DFT results

Formula, Space group, Case, Theory, Remark, Result
PtAl2, Fm-3m, "interstitial O, under 1 bar each of H2O and H2, if no compound forms", r²SCAN+rVV10 on rescaled r²SCAN geometries, "not checked against measurements; a lower, broken-up form of the interstitial isn't counted", log10 of the oxygen solubility (atoms per host atom) at 100 °C -8.4; log10 of the oxygen solubility (atoms per host atom) at 400 °C -5.1; log10 of the oxygen solubility (atoms per host atom) at 800 °C -3.4
cubic RuSi, Pm3̄m, "O interstitial, p(O₂) = 1 bar, compound formation neglected", RPBE on rescaled r²SCAN geometries, not checked against measurements, log10 of the oxygen solubility (atoms per host atom) at 100 °C -31.2; log10 of the oxygen solubility (atoms per host atom) at 400 °C -19.0; log10 of the oxygen solubility (atoms per host atom) at 800 °C -13.3
cubic W, Pm3̄n, "O interstitial, p(O₂) = 1 bar, compound formation neglected", r2SCAN, this method missed its lab check on heats of solution, log10 of the oxygen solubility (atoms per host atom) at 400 °C -2.5; log10 of the oxygen solubility (atoms per host atom) at 800 °C -3.4
cubic Ni₃Si, Pm3̄m, "O interstitial, p(O₂) = 1 bar, compound formation neglected", r²SCAN+rVV10 on rescaled r²SCAN geometries, not checked against measurements, log10 of the oxygen solubility (atoms per host atom) at 100 °C -17.9; log10 of the oxygen solubility (atoms per host atom) at 400 °C -12.0; log10 of the oxygen solubility (atoms per host atom) at 800 °C -9.3
Ti, P63/mmc, "interstitial O, under 1 bar each of H2O and H2, if no compound forms", RPBE on rescaled r²SCAN geometries, "the same calculation in r2SCAN missed its lab check on heats of solution; beyond the dilute limit, so only a formal value", log10 of the oxygen solubility (atoms per host atom) at 100 °C 36.9; log10 of the oxygen solubility (atoms per host atom) at 400 °C 19.5; log10 of the oxygen solubility (atoms per host atom) at 800 °C 11.6
cubic CoAl, Pm3̄m, "O interstitial, p(O₂) = 1 bar, compound formation neglected", PBEsol on rescaled r²SCAN geometries, "not checked against measurements; run without spin, though r2SCAN would give the crystal moments", log10 of the oxygen solubility (atoms per host atom) at 100 °C -2.9; log10 of the oxygen solubility (atoms per host atom) at 400 °C -3.4; log10 of the oxygen solubility (atoms per host atom) at 800 °C -3.6
tetragonal Ti₂N, P4₂/mnm, "O interstitial, H₂O/H₂ atmosphere at 1 bar per gas, in the absence of compound formation", r²SCAN+rVV10 on rescaled r²SCAN geometries, "not checked against measurements; beyond the dilute limit, so only a formal value", log10 of the oxygen solubility (atoms per host atom) at 100 °C 27.0; log10 of the oxygen solubility (atoms per host atom) at 400 °C 14.0; log10 of the oxygen solubility (atoms per host atom) at 800 °C 8.1
hexagonal Zr, P6₃/mmc, "O at a vacancy trap site, exposed to O₂ gas at 1 bar, equilibrium vacancy population, compound formation suppressed", PBEsol on rescaled r²SCAN geometries, "not checked against measurements; a site further from the vacancy may bind it more; beyond the dilute limit, so only a formal value", log10 of the oxygen solubility (atoms per host atom) at 100 °C 44.2; log10 of the oxygen solubility (atoms per host atom) at 400 °C 22.8; log10 of the oxygen solubility (atoms per host atom) at 800 °C 13.0
cubic Ag, Fm3̄m, "O interstitial, H₂O/H₂ atmosphere at 1 bar per gas, in the absence of compound formation", r2SCAN, this method missed its lab check on heats of solution, log10 of the oxygen solubility (atoms per host atom) at 100 °C -33.8; log10 of the oxygen solubility (atoms per host atom) at 400 °C -19.5; log10 of the oxygen solubility (atoms per host atom) at 800 °C -12.7
cubic Al₃Sc, Pm3̄m, "O interstitial, p(O₂) = 1 bar, compound formation neglected", RPBE on rescaled r²SCAN geometries, "not checked against measurements; beyond the dilute limit, so only a formal value", log10 of the oxygen solubility (atoms per host atom) at 100 °C 28.9; log10 of the oxygen solubility (atoms per host atom) at 400 °C 14.0; log10 of the oxygen solubility (atoms per host atom) at 800 °C 7.2
CoSi, P213, "interstitial O, under 1 bar each of H2O and H2, if no compound forms", RPBE on rescaled r²SCAN geometries, not checked against measurements, log10 of the oxygen solubility (atoms per host atom) at 100 °C -52.4; log10 of the oxygen solubility (atoms per host atom) at 400 °C -30.1; log10 of the oxygen solubility (atoms per host atom) at 800 °C -19.6
tetragonal TiAlN₂, I4₁/amd, "O interstitial, O on the N site with the host atom pushed off it, p(O₂) = 1 bar, assuming no compound formation", PBEsol on rescaled r²SCAN geometries, not checked against measurements, log10 of the oxygen solubility (atoms per host atom) at 100 °C -12.3; log10 of the oxygen solubility (atoms per host atom) at 400 °C -9.0; log10 of the oxygen solubility (atoms per host atom) at 800 °C -7.3
Mo3Si, Pm-3n, "interstitial O, under 1 bar each of H2O and H2, if no compound forms", PBEsol on rescaled r²SCAN geometries, not checked against measurements, log10 of the oxygen solubility (atoms per host atom) at 100 °C -42.5; log10 of the oxygen solubility (atoms per host atom) at 400 °C -24.4; log10 of the oxygen solubility (atoms per host atom) at 800 °C -15.8
tetragonal TiAl₃, I4/mmm, "O interstitial, p(O₂) = 1 bar, compound formation neglected", PBEsol on rescaled r²SCAN geometries, "not checked against measurements; beyond the dilute limit, so only a formal value", log10 of the oxygen solubility (atoms per host atom) at 100 °C 26.9; log10 of the oxygen solubility (atoms per host atom) at 400 °C 13.0; log10 of the oxygen solubility (atoms per host atom) at 800 °C 6.7
Nb, Im-3m, "interstitial O, under 1 bar each of H2O and H2, if no compound forms", r2SCAN, "this method missed its lab check on heats of solution; beyond the dilute limit, so only a formal value", log10 of the oxygen solubility (atoms per host atom) at 100 °C 25.9; log10 of the oxygen solubility (atoms per host atom) at 400 °C 13.7; log10 of the oxygen solubility (atoms per host atom) at 800 °C 8.2
hexagonal Co, P6₃/mmc, "O interstitial, FM, p_H₂O = p_H₂ = 1 bar, compound phases excluded", PBEsol on rescaled RPBE geometries, the same calculation in RPBE missed its lab check on heats of solution, log10 of the oxygen solubility (atoms per host atom) at 100 °C -33.7; log10 of the oxygen solubility (atoms per host atom) at 400 °C -19.6; log10 of the oxygen solubility (atoms per host atom) at 800 °C -12.9
cubic Mo, Im3̄m, "O at a vacancy trap site, equilibrium vacancies, 1 bar H₂O + 1 bar H₂, compound formation excluded", r²SCAN+rVV10 on rescaled r²SCAN geometries, not checked against measurements, log10 of the oxygen solubility (atoms per host atom) at 100 °C -33.9; log10 of the oxygen solubility (atoms per host atom) at 400 °C -19.4; log10 of the oxygen solubility (atoms per host atom) at 800 °C -12.4
hexagonal Ti₂AlC, P6₃/mmc, "O interstitial, p(O₂) = 1 bar, compound formation neglected", r2SCAN, "not checked against measurements; beyond the dilute limit, so only a formal value", log10 of the oxygen solubility (atoms per host atom) at 100 °C 49.2; log10 of the oxygen solubility (atoms per host atom) at 400 °C 25.0; log10 of the oxygen solubility (atoms per host atom) at 800 °C 13.8
orthorhombic TiSi₂, Cmcm, "O interstitial, H₂O/H₂ atmosphere at 1 bar per gas, in the absence of compound formation", r2SCAN, not checked against measurements, log10 of the oxygen solubility (atoms per host atom) at 100 °C -24.5; log10 of the oxygen solubility (atoms per host atom) at 400 °C -14.6; log10 of the oxygen solubility (atoms per host atom) at 800 °C -9.9
Pt, Fm-3m, "O trapped at a vacancy, vacancies in equilibrium, under 1 bar each of H2O and H2, if no compound forms", r2SCAN, "not checked against measurements; run without spin, though r2SCAN would give the crystal moments", log10 of the oxygen solubility (atoms per host atom) at 100 °C -46.7; log10 of the oxygen solubility (atoms per host atom) at 400 °C -26.4; log10 of the oxygen solubility (atoms per host atom) at 800 °C -16.9
hexagonal Os, P6₃/mmc, "O at a vacancy trap site, exposed to O₂ gas at 1 bar, equilibrium vacancy population, compound formation suppressed", RPBE on rescaled r²SCAN geometries, not checked against measurements, log10 of the oxygen solubility (atoms per host atom) at 100 °C -39.7; log10 of the oxygen solubility (atoms per host atom) at 400 °C -24.1; log10 of the oxygen solubility (atoms per host atom) at 800 °C -16.7
cubic RuAl, Pm3̄m, "O interstitial, p(O₂) = 1 bar, compound formation neglected", PBEsol on rescaled r²SCAN geometries, "not checked against measurements; beyond the dilute limit, so only a formal value", log10 of the oxygen solubility (atoms per host atom) at 100 °C 5.6; log10 of the oxygen solubility (atoms per host atom) at 400 °C 1.1; log10 of the oxygen solubility (atoms per host atom) at 800 °C -1.0
cubic Ta, Im3̄m, "O at a vacancy trap site, equilibrium vacancies, 1 bar H₂O + 1 bar H₂, compound formation excluded", PBEsol on rescaled r²SCAN geometries, not checked against measurements, log10 of the oxygen solubility (atoms per host atom) at 100 °C -12.4; log10 of the oxygen solubility (atoms per host atom) at 400 °C -7.4; log10 of the oxygen solubility (atoms per host atom) at 800 °C -5.0
cubic Mo₃Al, Pm3̄n, "O interstitial, p(O₂) = 1 bar, compound formation neglected", RPBE on rescaled r²SCAN geometries, not checked against measurements, log10 of the oxygen solubility (atoms per host atom) at 100 °C -10.0; log10 of the oxygen solubility (atoms per host atom) at 400 °C -7.4; log10 of the oxygen solubility (atoms per host atom) at 800 °C -6.1
Rh, Fm-3m, "O trapped at a vacancy, vacancies in equilibrium, under 1 bar each of H2O and H2, if no compound forms", r²SCAN+rVV10 on rescaled r²SCAN geometries, not checked against measurements, log10 of the oxygen solubility (atoms per host atom) at 100 °C -50.7; log10 of the oxygen solubility (atoms per host atom) at 400 °C -28.6; log10 of the oxygen solubility (atoms per host atom) at 800 °C -18.2
orthorhombic IrSi, Pnma, "O interstitial, p(O₂) = 1 bar, compound formation neglected", RPBE on rescaled r²SCAN geometries, not checked against measurements, log10 of the oxygen solubility (atoms per host atom) at 100 °C -12.2; log10 of the oxygen solubility (atoms per host atom) at 400 °C -8.8; log10 of the oxygen solubility (atoms per host atom) at 800 °C -7.2
cubic ScAl, Pm3̄m, "O interstitial, H₂O/H₂ atmosphere at 1 bar per gas, in the absence of compound formation", r²SCAN+rVV10 on rescaled r²SCAN geometries, "not checked against measurements; beyond the dilute limit, so only a formal value", log10 of the oxygen solubility (atoms per host atom) at 100 °C 35.3; log10 of the oxygen solubility (atoms per host atom) at 400 °C 18.8; log10 of the oxygen solubility (atoms per host atom) at 800 °C 11.3
Ru, P63/mmc, "interstitial O, under 1 bar each of H2O and H2, if no compound forms", RPBE on rescaled r²SCAN geometries, the same calculation in r2SCAN missed its lab check on heats of solution, log10 of the oxygen solubility (atoms per host atom) at 100 °C -53.3; log10 of the oxygen solubility (atoms per host atom) at 400 °C -30.5; log10 of the oxygen solubility (atoms per host atom) at 800 °C -19.8
Ir, Fm-3m, "O trapped at a vacancy, vacancies in equilibrium, under 1 bar each of H2O and H2, if no compound forms", r²SCAN+rVV10 on rescaled r²SCAN geometries, not checked against measurements, log10 of the oxygen solubility (atoms per host atom) at 100 °C -58.1; log10 of the oxygen solubility (atoms per host atom) at 400 °C -32.8; log10 of the oxygen solubility (atoms per host atom) at 800 °C -20.9
Cu, Fm-3m, "interstitial O, under 1 bar of O2, if no compound forms", r²SCAN+rVV10 on rescaled r²SCAN geometries, the same calculation in r2SCAN missed its lab check on heats of solution, log10 of the oxygen solubility (atoms per host atom) at 100 °C -5.5; log10 of the oxygen solubility (atoms per host atom) at 400 °C -5.1; log10 of the oxygen solubility (atoms per host atom) at 800 °C -4.8
Ta2N, P-31m, "interstitial O, under 1 bar each of H2O and H2, if no compound forms", r2SCAN, not checked against measurements, log10 of the oxygen solubility (atoms per host atom) at 100 °C -9.7; log10 of the oxygen solubility (atoms per host atom) at 400 °C -6.5; log10 of the oxygen solubility (atoms per host atom) at 800 °C -4.8
cubic Ni₃Al, Pm3̄m, "O interstitial, H₂O/H₂ atmosphere at 1 bar per gas, in the absence of compound formation", RPBE on rescaled r²SCAN geometries, "not checked against measurements; run without spin, though r2SCAN would give the crystal moments", log10 of the oxygen solubility (atoms per host atom) at 100 °C -32.2; log10 of the oxygen solubility (atoms per host atom) at 400 °C -18.8; log10 of the oxygen solubility (atoms per host atom) at 800 °C -12.5